Computed values

adsorbate-free Cu(111), intact adsorbed tricarbonyl(1,3-cyclohexadiene)ruthenium, surface concentration Γ = 1.14 nm⁻² by r2SCAN on r2SCAN+rVV10 geometries (remark: partly dissociated, with a bond stretched by over 18%; at best metastable, as a reacted form is lower) -> work function Φ of the adsorbate/substrate system 4.25 eV